DFT results

Within HSE06@PBE, PbGaAlTe₄ (No. 23) (remark: doubtful) is found to have a calculated minimum direct band gap of 1.613 eV.